Ta-Nb-Au compound Ta4Nb5Au in No. 123
functional: r2SCAN meta-GGA
absorption of a small sphere in water (400 to 700 nm): 15 μm²/μm³
absorption of a small sphere in water (700 to 1350 nm): 3.8 μm²/μm³

Ca-Zn-Al compound Ca2Zn12Al5 in No. 166
functional: r2SCAN meta-GGA
absorption of a small sphere in water (400 to 700 nm): 6.9 μm²/μm³
absorption of a small sphere in water (700 to 1350 nm): 2.3 μm²/μm³

Sc-Mg-Al compound Sc3Mg2Al in No. 123
functional: r2SCAN meta-GGA
absorption of a small sphere in water (400 to 700 nm): 21 μm²/μm³
absorption of a small sphere in water (700 to 1350 nm): 5.1 μm²/μm³

hafnium niobium carbide Hf4NbC4 in No. 87
functional: r2SCAN meta-GGA
absorption of a small sphere in water (400 to 700 nm): 16 μm²/μm³
absorption of a small sphere in water (700 to 1350 nm): 7.2 μm²/μm³

platinum digermanide (PtGe2) in No. 58
functional: r2SCAN meta-GGA
absorption of a small sphere in water (400 to 700 nm): 8.0 μm²/μm³
absorption of a small sphere in water (700 to 1350 nm): 6.8 μm²/μm³

strontium zinc antimonide SrZn3Sb3 in No. 176
functional: r2SCAN+rVV10
absorption of a small sphere in water (400 to 700 nm): 6.6 μm²/μm³
absorption of a small sphere in water (700 to 1350 nm): 8.8 μm²/μm³

Zr4SiTe2 in I4/mcm
functional: r2SCAN meta-GGA
absorption of a small sphere in water (400 to 700 nm): 16 μm²/μm³
absorption of a small sphere in water (700 to 1350 nm): 4.9 μm²/μm³

Ta-Fe-Sn compound Ta2Fe3Sn in No. 194
functional: r2SCAN meta-GGA
absorption of a small sphere in water (400 to 700 nm): 14 μm²/μm³
absorption of a small sphere in water (700 to 1350 nm): 4.6 μm²/μm³